DFT results

crystal; space group; case; method; remark; strain energy per atom [meV/atom]; mean in-plane stress σ_∥ (positive = tensile) [GPa]
manganese disulfide; Pnma; under biaxial strain of +0.8% in the (001) plane; PET-OMat-S (machine-learned potential); doubtful: it relaxed to a cell whose proportions differ from the given one's by over 8%; 0.943; 1.067